Computed values

Within rev-vdW-DF2//r2SCAN+rVV10, the reaction Si-H* + Ru(tmm)(CO)3 → Si-Ru(CO)3(tmm·H)* (Ru(tmm)(CO)3 = tricarbonyl(trimethylenemethane)ruthenium) on α-cristobalite SiO2(101) surface with 4.9 Si-H groups per nm² (1.63 nm² supercell) (remark: r2SCAN+rVV10 missed its lab check on barriers) is found to have an energy barrier with respect to the adsorbed state of 2.55 eV and a ΔE‡ relative to the separated reactants of 2.20 eV.
Within RPBE//r2SCAN+rVV10, the reaction AsH2C(CH3)3(g) → AsHC(CH3)3* + H* (dissociative adsorption) at two neighbouring rebonded atoms at a step's foot (bare Si and bare Si) on clean vicinal Si(001)-2×1 with rebonded SB steps (4.73 nm² surface cell) (remark: r2SCAN+rVV10 missed its lab check on barriers; other bonds change too; the steps were kept buckled, though a level form with spins is lower in some methods) is found to have an activation energy with respect to the adsorbed reactant of 0.07 eV.
Within r2SCAN+rVV10, the reaction O-H* + Ru(cymene)(chd) → O-Ru(cymene)(chd·H)* (Ru(cymene)(chd) = (1,3-cyclohexadiene)(p-cymene)ruthenium) on non-crystalline HfO2 with 6.7 surface OH groups per square nanometer (1.19 nm² supercell) (remark: this method missed its lab check on barriers; a lower path may exist; one patch of a glass that a learned potential made) is found to have an energy barrier with respect to the adsorbed state of 1.10 eV and a ΔE‡ relative to the separated reactants of -0.34 eV.
The reaction SiCl3CH3(g) → SiCl2CH3* + Cl* (dissociative adsorption) at two neighbouring top atoms (bare C and bare C) on otherwise H-covered 4H-SiC(000-1) (0.98 nm² cell) was studied in rev-vdW-DF2//r2SCAN+rVV10 (remark: r2SCAN+rVV10 missed its lab check on barriers; a spin crossing wasn't calculated), where its activation energy with respect to the adsorbed reactant equals 0.75 eV, its ΔETS with reactants at infinite separation as reference equals 0.32 eV, its reverse activation energy equals 2.93 eV and its overall energy barrier (largest rise from any state to a later one) equals 0.75 eV.
The ligand transfer F* + Hhfac → hfac* + HF, which hands hfac to a top Zr atom (originally bonded to 6 F) on β-ZrF4(100) (1.54 nm² cell) was studied in HSE06-D3(BJ)//r2SCAN+rVV10 (remark: r2SCAN+rVV10 missed its lab check on barriers), where its reaction barrier with respect to the adsorbed reactant equals 0.63 eV, its saddle-point energy relative to the separated reactants equals -0.51 eV, its barrier for the reverse step, starting from the adsorbed products equals 0.37 eV and its effective activation energy Ea,eff (largest uphill climb from any state to a later one, desorption included) equals 0.63 eV.
Within HSE06-D3(BJ)//r2SCAN+rVV10, the reaction Hf(MeCp)2Me2 → Hf(MeCp)2Me* + Me* (Hf(MeCp)2Me2 = dimethylbis(methylcyclopentadienyl)hafnium) on non-crystalline Al2O3 with 7.2 surface OH groups per square nanometer (2.22 nm² supercell) (remark: r2SCAN+rVV10 missed its lab check on barriers; a lower path may exist; includes a surface proton's move; one patch of a glass that a learned potential made; the slab has a lower form) is found to have an energy barrier with respect to the adsorbed state of 1.11 eV.
Within RPBE//r2SCAN+rVV10, the reaction SiHCl3(g) → SiHCl2* + Cl* (dissociative adsorption; the two halves go to the two atoms of one dimer) at whichever two nearby dimer atoms give the lowest path (bare Ge and bare Ge) on biaxially strained (−1.5%) clean Ge(001)-(2×1) (2.48 nm² surface cell) (remark: r2SCAN+rVV10 missed its lab check on barriers) is found to have an activation energy with respect to the adsorbed reactant of 0.55 eV, a ΔETS with reactants at infinite separation as reference of 0.72 eV, a reverse activation energy of 1.33 eV and an overall energy barrier (largest rise from any state to a later one) of 0.72 eV.
The reaction BuCCH → C6H10* (in which the surface's Si-N bond parts; BuCCH = 1-hexyne) on amorphous Si3N4 with 4.3 NH2 and 4.3 NH per 100 Å² of surface (1.16 nm² supercell) was studied in r2SCAN+rVV10 (remark: this method missed its lab check on barriers; its edge-sharing tetrahedra may be unusually reactive; one patch of a glass that a learned potential made; the slab has a lower form), where its energy barrier with respect to the adsorbed state equals 2.25 eV and its ΔE‡ relative to the separated reactants equals 1.45 eV.
The reaction MoO2Cl* → MoO2* + Cl* (further dissociation; following MoO2Cl2 → MoO2Cl* + Cl*; the grafted Mo is bonded to two O of the surface) on bare (101) surface of anatase TiO2 (1.16 nm² surface cell) was studied in ωB97M-V//r2SCAN+rVV10 (remark: not checked against measurements), where its activation barrier equals 0.99 eV and its reverse activation energy equals 0.95 eV.
The reaction O-H* + MoO2Br2 → O-MoO2Br* + HBr on TiN(111), with a full layer of O in the places of the next N, and H on one O in three (0.93 nm² cell) was studied in r2SCAN+rVV10 (remark: this method missed its lab check on barriers; crowded by its periodic images; the adsorbed molecule is an ion; the path was followed in a higher electronic state), where its energy barrier with respect to the adsorbed state equals 1.04 eV.
Within r2SCAN+rVV10, the reaction SiH3* → SiH2* + H* (further dissociation; following SiH4 → SiH3* + H*; the grafted Si is bonded to three Rh of the surface) on clean (111) surface of Rh (0.99 nm² surface cell) (remark: not checked against measurements; a higher saddle may lie on the way; a ligand had already left the adsorbed group, unlike in the equation; r2SCAN+rVV10's magnetism here may be an artefact; the starting fragment isn't quite the equation's) is found to have an activation barrier of 0.44 eV and a reverse activation energy of 0.25 eV.
Within rev-vdW-DF2//r2SCAN+rVV10, the reaction BuSH → C4H9S* + H* (by C-H scission; BuSH = butanethiol) on Mo(110) (clean surface) (1.12 nm² supercell) (remark: r2SCAN+rVV10 missed its lab check on barriers) is found to have an energy barrier with respect to the adsorbed state of 0.63 eV and a ΔE‡ relative to the separated reactants of -1.22 eV.
Within rev-vdW-DF2//r2SCAN+rVV10, the ligand transfer Cl* + H(Me2amd) → Me2amd* + HCl (Me2amd = N,N'-dimethylacetamidinate), which hands Me2amd to a top Zn atom (originally bonded to 4 Cl) on ZnCl2(100) (δ polymorph) (1.82 nm² surface cell) (remark: r2SCAN+rVV10 missed its lab check on barriers; a lower path may exist; no saddle was found; other bonds change too; the product has a lower form) is found to have a reaction barrier with respect to the adsorbed reactant of 2.51 eV.
The reaction O-H* + O-ZnEt* → (O)2Zn* + C2H6 (later ligand exchange; following O-H* + ZnEt2 → O-ZnEt* + C2H6; the grafted Zn is bonded to two O of the surface) on non-crystalline InGaZnO4 with 6.9 surface OH per nm² (1.16 nm² surface cell) was studied in HSE06-D3(BJ)//r2SCAN+rVV10 (remark: r2SCAN+rVV10 missed its lab check on barriers; a higher saddle may lie on the way; may be largely strain; one patch of a glass that a learned potential made), where its activation barrier equals 1.78 eV and its ΔE‡_rev (adsorbed products) equals 0.88 eV.
The reaction Ge2H6(g) → Ge2H5* + H* (dissociative adsorption; Ge2H5 goes to the Ge atom and H to the Si atom) at the two atoms of one dimer (bare Si and bare Ge) on clean Si(001)-(2×1) surface (2.36 nm² surface cell) was studied in RPBE//r2SCAN+rVV10 (remark: r2SCAN+rVV10 missed its lab check on barriers; a barrierless path may exist), where its activation energy with respect to the adsorbed reactant equals 0.33 eV, its ΔETS with reactants at infinite separation as reference equals 0.36 eV, its reverse activation energy equals 1.81 eV and its overall energy barrier (largest rise from any state to a later one) equals 0.36 eV.
Within ωB97M-V//r2SCAN+rVV10 with a CCSD(T) cluster correction, the reaction H2(g) + Cl* → H* + HCl(g) (exchange with a surface group; the two bonds swap partners) at a surface Si atom on Cl-covered Si0.75Ge0.25(001)-2×1, strained to the lattice of Si (−1.0%) (2.36 nm² cell) (remark: not checked against measurements; one random arrangement of the alloy) is found to have an activation energy with respect to the adsorbed reactant of 2.18 eV, a ΔETS with reactants at infinite separation as reference of 2.14 eV and a ΔE‡_rev (adsorbed products) of 1.61 eV.
The reaction O-H* + RuCp2 → O-Ru(C5H5)* + CpH (RuCp2 = bis(cyclopentadienyl)ruthenium) on non-crystalline Ta2O5 with 4.7 surface OH groups per square nanometer (1.27 nm² supercell) was studied in rev-vdW-DF2//r2SCAN+rVV10 (remark: r2SCAN+rVV10 missed its lab check on barriers; one patch of a glass that a learned potential made; the slab has a lower form), where its energy barrier with respect to the adsorbed state equals 1.34 eV and its ΔE‡ relative to the separated reactants equals 0.38 eV.
The reaction GeH4(g) → GeH3* + H* (dissociative adsorption) at the two atoms of one dimer (bare Si and bare Si) on clean Si(001)-2×1 with one As atom just underneath the site (2.36 nm² surface cell) was studied in rev-vdW-DF2//r2SCAN+rVV10 (remark: r2SCAN+rVV10 missed its lab check on barriers), where its activation energy with respect to the adsorbed reactant equals 0.45 eV, its ΔETS with reactants at infinite separation as reference equals 0.05 eV, its reverse activation energy equals 2.04 eV and its overall energy barrier (largest rise from any state to a later one) equals 0.45 eV.
Within ωB97M-V//r2SCAN+rVV10, the reaction O-GaEt2* + H2O → O-GaEt(OH)* + C2H6 (co-reactant's ligand exchange; following O-H* + GaEt3 → O-GaEt2* + C2H6; the grafted Ga is bonded to one O and one OH of the surface) on hydroxylated (0001) surface of wurtzite-type ZnO, bearing 5.6 bridging OH groups per square nanometre (1.08 nm² surface cell) (remark: r2SCAN+rVV10 missed its lab check on barriers; a higher saddle may lie on the way; the barrier may be largely the molecule's release from another site; the polar slab has an unscreened field; the saddle covers only a later part of the step) is found to have an activation energy with respect to the adsorbed reactant of 1.65 eV, a ΔETS with reactants at infinite separation as reference of 0.34 eV and a ΔE‡_rev (adsorbed products) of 1.67 eV.
The reaction Si-O + HBr → Si-Br + H-O of one molecule with one Si-O bond in Si2N2O in non-crystalline form (at the bond giving the lowest saddle point located) was studied in r2SCAN+rVV10 (remark: barely checked against measurements; a learned potential made the glass; probably about 0.2 eV too low, to judge by coupled cluster on molecules; the attacked bond doesn't fully break), where its ETS − E(lowest state of the molecule beside the bond) equals 0.23 eV.
Within rev-vdW-DF2//r2SCAN+rVV10, the reaction O-H* + HfCl4 → O-HfCl3* + HCl (first ligand exchange) on hydroxylated MgO(111) with 13.1 μ-OH per nm² (0.91 nm² surface cell) (remark: r2SCAN+rVV10 missed its lab check on barriers) is found to have an activation energy with respect to the adsorbed reactant of 0.43 eV, a ΔETS with reactants at infinite separation as reference of -1.81 eV and a ΔE‡_rev (adsorbed products) of 0.45 eV.
The reaction NH3(g) + CH3* → NH2* + CH4(g) (exchange with a surface group; the molecule's H atom bonds to the surface group's C atom, and the rest of the molecule stays on the surface) at a surface Ga atom on otherwise adsorbate-free Al0.25Ga0.75N(10-10) surface (H on an adjacent N, 1.29 nm² surface cell) was studied in r2SCAN+rVV10 (remark: not checked against measurements; a higher saddle may lie on the way; one random arrangement of the alloy; the barrier may be largely the molecule's release from another site; the saddle covers only a later part of the step), where its activation energy with respect to the adsorbed reactant equals 1.49 eV, its ΔETS with reactants at infinite separation as reference equals -0.21 eV and its ΔE‡_rev (adsorbed products) equals 0.54 eV.
The reaction Ti-O + H2O → Ti-OH + H-O of one molecule with one Ti-O bond in SrTiO3 in non-crystalline form (for cleavage of one typical 1.87 Å bond between the Ti under attack (bound to 4 O) and the departing O (bound to 2 Ti and 2 Sr, at 89°, 91° and 136° to that bond)) was studied in r2SCAN on r2SCAN+rVV10 geometries (remark: barely checked against measurements; a learned potential made the glass; other bonds change too; probably about 0.2 eV too low, to judge by coupled cluster on molecules; the search is unsure in glasses with a metal; includes the molecule's move from another atom, where it may react more easily; leaves out any barrier to the bond's final parting; a higher saddle may lie on the way), where its ETS − E(lowest state of the molecule beside the bond) equals 0.40 eV.